- VSr3O6 [#36]: r²SCAN effective hole mass along the crystallographic c axis 11 m_e, effective mass of holes in the a direction 17 m_e
- Cs2GeB4S9 [C2]: r2SCAN+rVV10 m* of holes at 19° from the normal to (001) 1.5 m_e, effective hole mass parallel to b 3.0 m_e, hole mass 19° off the a-axis 4.8 m_e
- RhSbSe4 [#12]: r2SCAN+rVV10 hole mass 4° off the a-axis 0.19 m_e, m* of holes at 4° from the normal to (001) 1.6 m_e, effective hole mass parallel to b 1.8 m_e
- FrVP2S7 [C2]: r2SCAN+rVV10 hole mass 8° off [101] 4.0 m_e, effective hole mass parallel to b 4.8 m_e, hole mass 21° off [10−1] 7.4 m_e